Compound & Functional & Remark & Thermochemical threshold Eth(0 K) [eV] \\
\hline
gas-phase dissociative ionization e⁻ + SnMe → Sn⁺ + CH3 + 2 e⁻ & PBE0-D3(BJ)//ωB97X-D3(BJ) & not checked against measurements & 9.38 \\
Ru(C2H4)(CO)2⁻ + CO channel of dissociative attachment to Ru(C2H4)(CO)3 in the gas phase & r²SCAN-D4//ωB97X-D3(BJ) & not checked against measurements & 0.19 \\